First-principles data

orthorhombic NbTaAl4 (Imma, no. 74) by PBE => density ρ 6.498 g/cm3, mean nearest-neighbour distance 2.709 angstrom, unit-cell parameter a 3.934 angstrom, unit-cell parameter b 3.966 angstrom, length of lattice vector c 25.01 angstrom, average nearest-neighbor distance at the 12-coordinate Nb site 2.877 angstrom
tetragonal PbH2GeO4 (I-42d, no. 122) by SevenNet-l3i5 (machine-learned potential) => wavenumber of the lowest-lying optical phonon at the Brillouin zone centre (negative if imaginary) -690.2 cm-1
GeNiSi (F-43m) by PBEsol => volume per atom 14 A^3/atom
rhombohedral Pt3NiAl4 (R3, no. 146), +2.4% biaxial strain in the (0001) plane by EAM (force field) => strain energy Es 5.707 meV per atom, average in-plane stress (σxx + σyy)/2 (tensile > 0) 2.505 GPa
orthorhombic CsAu2I3 (Cmcm, no. 63) by optB88-vdW => harmonic mean of the directional hole effective masses 1.354 m0
rutile-type vanadium difluoride, -0.5% biaxial strain in the (001) plane by MACE-MPA-0 (machine-learned potential) => strain energy Es 0.229 meV per atom, average in-plane stress (σxx + σyy)/2 (tensile > 0) -0.545 GPa
SiCO4 (P2), +4.5% biaxial strain in the (001) plane by PBEsol => volume per atom 10 A^3/atom
Hf3Zr4C2N5 (I4mm), +1.6% biaxial strain in the (001) plane by PBE => DOS within ~0.4 eV of EF 0.266 states/eV per atom